Computed values

PBEsol gives Li and Ta co-doped wurtzite GaN (8.33% and 8.33% of cation sites, respectively) (stress-free, one quasi-random Ga40Li4Ta4N48 cell) (remark: not checked against measurements) a √(C_33^D/ρ) of 6.65 km s⁻¹.
HSE06 gives Ca and Nb co-doped wurtzite GaN (16.7% and 8.33% of cation sites, respectively) (stress-free, one quasi-random Ga36Ca8Nb4N48 cell) (remark: not checked against measurements) a √(C_33^D/ρ) of 6.98 km s⁻¹.
r2SCAN+rVV10 gives wurtzite GaN with substitutional Zn (2.08% of cations) and substitutional O (2.08% of anions) (stress-free, one quasi-random Ga47ZnN47O cell) (remark: not checked against measurements) a √(C_33^D/ρ) of 8.13 km s⁻¹.
LDA gives Al0.67Sc0.33N (wurtzite), In content 16.7% of cation sites (stress-free, one quasi-random Al24Sc16In8N48 cell) a √(C_33^D/ρ) of 7.56 km s⁻¹.
LDA gives AlN (wurtzite), La content 8.33% of cation sites ((0001) film at +3% biaxial strain, one quasi-random Al44La4N48 cell) (remark: not checked against measurements) a √(C_33^D/ρ) of 9.03 km s⁻¹.
HSE06 predicts that wurtzite GaN with Zn on 8.33% of the cation sites and Hf on 8.33% of the cation sites (stress-free, one quasi-random Ga40Zn4Hf4N48 cell) (remark: not checked against measurements) has a √(C_33^D/ρ) of 7.26 km s⁻¹.
LDA predicts that Ca and Zr co-doped wurtzite AlN (16.7% and 16.7% of cation sites, respectively) ((0001) film at 0% biaxial strain, one quasi-random Al32Ca8Zr8N48 cell) (remark: not checked against measurements) has a √(C_33^D/ρ) of 8.02 km s⁻¹.
r2SCAN gives wurtzite Al0.67Sc0.33N with substitutional Mg (8.33% of cations) and substitutional O (8.33% of anions) (stress-free, one quasi-random Al28Sc16Mg4N44O4 cell) a √(C_33^D/ρ) of 8.57 km s⁻¹.
PBEsol gives wurtzite AlN alloyed with Sc at 33.3% of cation sites, where Sc-containing and Sc-free basal cation planes alternate (stress-free, Al32Sc16N48 cell) a √(C_33^D/ρ) of 8.69 km s⁻¹.
LDA gives Al0.75Sc0.25N (wurtzite), Lu content 12.5% of cation sites (stress-free, one quasi-random Al30Sc12Lu6N48 cell) a √(C_33^D/ρ) of 7.38 km s⁻¹.
LDA predicts that wurtzite AlN with Be on 16.7% of the cation sites and Ge on 16.7% of the cation sites (stress-free, one quasi-random Al32Be8Ge8N48 cell) has a √(C_33^D/ρ) of 10.20 km s⁻¹.
r2SCAN+rVV10 gives Al0.75Sc0.25N (wurtzite), La content 8.33% of cation sites ((0001) film at +1% biaxial strain, one quasi-random Al32Sc12La4N48 cell) (remark: not checked against measurements) a √(C_33^D/ρ) of 8.37 km s⁻¹.
r2SCAN+rVV10 gives wurtzite GaN with substitutional Mg (8.33% of cations) and substitutional O (8.33% of anions) (stress-free, one quasi-random Ga44Mg4N44O4 cell) (remark: not checked against measurements) a √(C_33^D/ρ) of 8.03 km s⁻¹.
r2SCAN predicts that Sr and Si co-doped wurtzite GaN (4.17% and 4.17% of cation sites, respectively) (stress-free, one quasi-random Ga44Sr2Si2N48 cell) (remark: not checked against measurements) has a √(C_33^D/ρ) of 7.93 km s⁻¹.
LDA predicts that Se-doped wurtzite ZnO (4.17% anion substitution) (stress-free, Zn48O46Se2 cell) (remark: not checked against measurements) has a √(C_33^D/ρ) of 6.48 km s⁻¹.
LDA predicts that wurtzite-phase GaN ((0001) film at -1% biaxial strain) (remark: not checked against measurements) has a √(C_33^D/ρ) of 8.27 km s⁻¹.
r2SCAN+rVV10 gives ZnO (wurtzite), Cd content 41.7% of cation sites (stress-free, one quasi-random Zn28Cd20O48 cell) (remark: not checked against measurements; the gap is narrow, which makes responses unsure) a √(C_33^D/ρ) of 5.47 km s⁻¹.
r2SCAN+rVV10 predicts that wurtzite AlN with Sc on 8.33% of the cation sites ((0001) film at -2% biaxial strain, one quasi-random Al44Sc4N48 cell) (remark: not checked against measurements) has a √(C_33^D/ρ) of 10.96 km s⁻¹.
r2SCAN+rVV10 predicts that GaN (wurtzite), Sc content 12.5% of cation sites (stress-free, one quasi-random Ga42Sc6N48 cell) (remark: not checked against measurements) has a √(C_33^D/ρ) of 7.73 km s⁻¹.
LDA gives wurtzite Al0.67Sc0.33N with substitutional Be (2.08% of cations) and substitutional O (2.08% of anions) (stress-free, one quasi-random Al31Sc16BeN47O cell) a √(C_33^D/ρ) of 8.49 km s⁻¹.
r2SCAN predicts that ZnO (wurtzite), Be content 25% of cation sites ((0001) film at -3% biaxial strain, one quasi-random Zn36Be12O48 cell) (remark: not checked against measurements) has a √(C_33^D/ρ) of 7.22 km s⁻¹.
PBEsol gives Al0.83Sc0.17N (wurtzite), Gd content 4.17% of cation sites (stress-free, one quasi-random Al38Sc8Gd2N48 cell) a √(C_33^D/ρ) of 8.93 km s⁻¹.
PBEsol predicts that ZnO (wurtzite), Be content 8.33% of cation sites ((0001) film at +1% biaxial strain, one quasi-random Zn44Be4O48 cell) (remark: not checked against measurements) has a √(C_33^D/ρ) of 6.38 km s⁻¹.
LDA predicts that wurtzite GaN with O on 12.5% of the anion sites and compensating vacancies on 4.17% of the cation sites (stress-free, Ga46N42O6 cell) (remark: not checked against measurements) has a √(C_33^D/ρ) of 7.83 km s⁻¹.
PBEsol predicts that Zn and Hf co-doped wurtzite AlN (16.7% and 16.7% of cation sites, respectively) ((0001) film at -2% biaxial strain, one quasi-random Al32Zn8Hf8N48 cell) (remark: not checked against measurements) has a √(C_33^D/ρ) of 7.62 km s⁻¹.
r2SCAN predicts that wurtzite-type ZnO containing In at 12.5% of cation sites and charge-balancing cation vacancies at 6.25% of cation sites (stress-free, one quasi-random Zn39In6O48 cell) (remark: not checked against measurements) has a √(C_33^D/ρ) of 5.51 km s⁻¹.
HSE06 gives scandium-doped wurtzite AlN, 41.7% of cation sites, column-ordered along the c direction (stress-free, Al28Sc20N48 cell) a √(C_33^D/ρ) of 8.55 km s⁻¹.
LDA gives AlN (wurtzite), Sc content 27.1% of cation sites (stress-free, one quasi-random Al35Sc13N48 cell) a √(C_33^D/ρ) of 8.98 km s⁻¹.
LDA predicts that wurtzite AlN with In on 8.33% of the cation sites and Y on 8.33% of the cation sites (stress-free, one quasi-random Al40In4Y4N48 cell) has a √(C_33^D/ρ) of 9.28 km s⁻¹.
HSE06 predicts that Zn and Si co-doped wurtzite GaN (4.17% and 4.17% of cation sites, respectively) (stress-free, one quasi-random Ga44Zn2Si2N48 cell) (remark: not checked against measurements) has a √(C_33^D/ρ) of 8.23 km s⁻¹.
r2SCAN gives Na and In co-doped wurtzite ZnO (4.17% and 4.17% of cation sites, respectively) (stress-free, one quasi-random Zn44Na2In2O48 cell) (remark: not checked against measurements) a √(C_33^D/ρ) of 6.24 km s⁻¹.
r2SCAN+rVV10 predicts that wurtzite Al0.67Sc0.33N with Ga on 16.7% of the cation sites ((0001) film at +3% biaxial strain, one quasi-random Al24Sc16Ga8N48 cell) (remark: not checked against measurements) has a √(C_33^D/ρ) of 7.95 km s⁻¹.